DFT results

Formula & Symmetry & Theory & Mean hole mass [mₑ] \\
\hline
orthorhombic ZnBeS$_{2}$ & Pna2$_{1}$, no. 33 & r2SCAN, averaged at 300 K, over all directions & 1.06 \\